rev-vdW-DF2 gives an ordered monolayer of the phosphonic acid C12H27O3P (R-PO(OH)2 → RPO3H* + H*, R = dodecyl, H* on a surface anion) on clean monoclinic HfO₂(001) (packing density 2.53 molecules/nm², 2 per supercell) (remark: protons moved, so the layer isn't quite the equation's product; includes a rearrangement of the surface) a tail gauche bond count of 0 per cell, a mean number of adsorbate–substrate bonds of 4 per molecule and an average length of the bonds between the molecule's oxygen and surface hafnium of 2.25 Å.

rev-vdW-DF2 gives an ordered monolayer of the thiol C4H10S (R-SH → RS* + ½ H2, R = butyl) on pristine W(110) (packing density 3.54 molecules/nm², 1 per supercell) a tail gauche bond count of 0 per cell, a mean number of adsorbate–substrate bonds of 3 per molecule and an average length of the bonds between the molecule's sulfur and surface tungsten of 2.49 Å.

rev-vdW-DF2 gives an ordered monolayer of the phosphonic acid C10H6F17O3P (R-PO(OH)2 → RPO3H* + ½ H2, R = 1H,1H,2H,2H-perfluorodecyl) on bare Mo(110) (2.38 molecules per nm², 1 per cell) a tail gauche bond count of 0 per cell, a mean number of adsorbate–substrate bonds of 3 per molecule and an average length of the bonds between the molecule's oxygen and surface molybdenum of 2.22 Å.

rev-vdW-DF2 predicts that an ordered monolayer of the amine C4H11N (R-NH2 → RNH2*, R = butyl) on clean anatase TiO₂(101) surface (packing density 3.45 molecules/nm², 2 per supercell) has a tail gauche bond count of 0 per cell, a mean number of adsorbate–substrate bonds of 1 per molecule and an average length of the bonds between the molecule's nitrogen and surface titanium of 2.31 Å.

rev-vdW-DF2 predicts that an ordered monolayer of the aminosilane C16H34F3NSi (O-H* + R-SiMe2(NMe2) → O-SiMe2R* + HNMe2, R = 12,12,12-trifluorododecyl) on OH-terminated α-quartz SiO₂(0001) with 9.7 geminal OH groups per nm² (packing density 3.25 molecules/nm², 2 per supercell) has a tail gauche bond count of 0 per cell, a mean number of adsorbate–substrate bonds of 1 per molecule and an average length of the bonds between the molecule's silicon and surface oxygen of 1.69 Å.

rev-vdW-DF2 predicts that an ordered monolayer of the thiol C18H38S (R-SH → RS* + H*, R = octadecyl, H* on a surface anion) on bare (10-10) surface of AlN (packing density 4.32 molecules/nm², 2 per supercell) has a tail gauche bond count of 0 per cell, a mean number of adsorbate–substrate bonds of 1.5 per molecule and an average length of the bonds between the molecule's sulfur and surface aluminum of 2.39 Å.

rev-vdW-DF2 predicts that an ordered monolayer of the thiol C8H18S (R-SH → RS* + H*, R = octyl, H* on a surface anion) on bare rutile SnO2(110) (packing density 3.11 molecules/nm², 2 per supercell) (remark: sensitive to the slab's thickness) has a tail gauche bond count of 0 per cell, a mean number of adsorbate–substrate bonds of 1 per molecule and an average length of the bonds between the molecule's sulfur and surface tin of 2.51 Å.

rev-vdW-DF2 predicts that an ordered monolayer of the carboxylic acid C11H5F17O2 (R-COOH → RCOO* + H*, R = 1H,1H,2H,2H-perfluorodecyl, H* on a surface anion) on bare (111) surface of Cu₂O (packing density 1.61 molecules/nm², 1 per supercell) (remark: a non-stoichiometric surface may be more stable; protons moved, so the layer isn't quite the equation's product; includes a rearrangement of the surface; the reference surface relaxed to a lower form) has a tail gauche bond count of 0 per cell, a mean number of adsorbate–substrate bonds of 1 per molecule and a distance from the adsorbed molecule's O to the surface Cu it is bonded to of 1.87 Å.

rev-vdW-DF2 predicts that an ordered monolayer of the thiol C8H18S (R-SH → RS* + ½ H2, R = octyl) on bare Co(0001) (5.44 molecules per nm², 2 per cell) has a tail gauche bond count of 0 per cell, a mean number of adsorbate–substrate bonds of 3 per molecule and an average length of the bonds between the molecule's sulfur and surface cobalt of 2.32 Å.

rev-vdW-DF2 predicts that an ordered monolayer of the sulfonic acid C4H10O3S (R-SO3H → RSO3* + H*, R = butyl, H* on a surface anion) on clean monoclinic WO₃(001) (packing density 3.69 molecules/nm², 2 per supercell) (remark: protons moved, so the layer isn't quite the equation's product) has a tail gauche bond count of 1 per cell, a mean number of adsorbate–substrate bonds of 1 per molecule and an average length of the bonds between the molecule's oxygen and surface tungsten of 2.19 Å.

rev-vdW-DF2 predicts that an ordered monolayer of the phosphonic acid C8H19O3P (R-PO(OH)2 → RPO3H* + ½ H2, R = octyl) on pristine Au(111) (packing density 3.92 molecules/nm², 2 per supercell) (remark: without the herringbone reconstruction) has a tail gauche bond count of 0 per cell, a mean number of adsorbate–substrate bonds of 2 per molecule and an average length of the bonds between the molecule's oxygen and surface gold of 2.31 Å.

rev-vdW-DF2 predicts that an ordered monolayer of the alkene C13H27N (Si-H* + R-CH=CH2 → Si-CH2CH2R*, R = 11-aminoundecyl) on (100)-oriented silicon (2x1 reconstruction, each dimer atom passivated by one hydrogen atom) (packing density 3.38 molecules/nm², 2 per supercell) has a tail gauche bond count of 0 per cell, a mean number of adsorbate–substrate bonds of 1 per molecule and an average length of the bonds between the molecule's carbon and surface silicon of 1.91 Å.

rev-vdW-DF2 predicts that an ordered monolayer of the carboxylic acid C19H38O2 (R-COOH → RCOO* + H*, R = octadecyl, H* on a surface anion) on clean alpha-Al₂O₃ (0001) (packing density 2.56 molecules/nm², 1 per supercell) (remark: a surface atom has sunk, which raises the work function, and another form may be as low) has a tail gauche bond count of 0 per cell, a mean number of adsorbate–substrate bonds of 1 per molecule and a distance from the adsorbed molecule's O to the surface Al it is bonded to of 1.79 Å.

rev-vdW-DF2 predicts that an ordered monolayer of the thiol C11H24S (R-SH → RS* + ½ H2, R = undecyl) on pristine Pt(111) (packing density 5 molecules/nm², 1 per supercell) has a tail gauche bond count of 0 per cell, a mean number of adsorbate–substrate bonds of 3 per molecule and an average length of the bonds between the molecule's sulfur and surface platinum of 2.51 Å.

rev-vdW-DF2 predicts that an ordered monolayer of the carboxylic acid C19H38O2 (R-COOH → RCOO* + ½ H2, R = octadecyl) on pristine Cu(100) (packing density 4.51 molecules/nm², 2 per supercell) has a tail gauche bond count of 0 per cell, a mean number of adsorbate–substrate bonds of 2.5 per molecule and an average length of the bonds between the molecule's oxygen and surface copper of 2.03 Å.

rev-vdW-DF2 gives an ordered monolayer of the silanetriol C8H20O3Si (O-H* + R-Si(OH)3 → O-Si(OH)2R* + H2O, R = octyl) on β-Si₃N₄(0001) with OH at 6.0 × 10¹⁴ cm⁻² and NH at 6.0 × 10¹⁴ cm⁻² (packing density 4 molecules/nm², 2 per supercell) (remark: the silanes aren't cross-linked) a tail gauche bond count of 0 per cell, a mean number of adsorbate–substrate bonds of 1 per molecule and an average length of the bonds between the molecule's silicon and surface oxygen of 1.65 Å.

rev-vdW-DF2 gives an ordered monolayer of the phosphonic acid C12H27O3P (R-PO(OH)2 → RPO3* + H2, R = dodecyl) on bare (100) surface of TiN (packing density 3.2 molecules/nm², 2 per supercell) a tail gauche bond count of 0 per cell, a mean number of adsorbate–substrate bonds of 3 per molecule and an average length of the bonds between the molecule's oxygen and surface titanium of 2.01 Å.

rev-vdW-DF2 gives an ordered monolayer of the phosphonic acid C8H19O3P (R-PO(OH)2 → RPO3H* + ½ H2, R = octyl) on pristine Ru(0001) (packing density 4.54 molecules/nm², 2 per supercell) a tail gauche bond count of 0 per cell, a mean number of adsorbate–substrate bonds of 3 per molecule and an average length of the bonds between the molecule's oxygen and surface ruthenium of 2.23 Å.

rev-vdW-DF2 predicts that an ordered monolayer of the thiol C12H26S (R-SH → RS* + ½ H2, R = dodecyl) on pristine Ag(111) (packing density 5.56 molecules/nm², 2 per supercell) (remark: without the metal adatoms that real thiolates bind) has a tail gauche bond count of 0 per cell, a mean number of adsorbate–substrate bonds of 2.5 per molecule and an average length of the bonds between the molecule's sulfur and surface silver of 2.55 Å.

rev-vdW-DF2 gives an ordered monolayer of the phosphonic acid C18H39O3P (R-PO(OH)2 → RPO3H* + ½ H2, R = octadecyl) on pristine Ta(110) (packing density 3.72 molecules/nm², 2 per supercell) a tail gauche bond count of 0 per cell, a mean number of adsorbate–substrate bonds of 3.5 per molecule and an average length of the bonds between the molecule's oxygen and surface tantalum of 2.27 Å.

rev-vdW-DF2 predicts that an ordered monolayer of the carboxylic acid C19H38O2 (R-COOH → RCOO* + ½ H2, R = octadecyl) on pristine Ir(111) (packing density 3.93 molecules/nm², 1 per supercell) has a tail gauche bond count of 0 per cell, a mean number of adsorbate–substrate bonds of 2 per molecule and an average length of the bonds between the molecule's oxygen and surface iridium of 2.12 Å.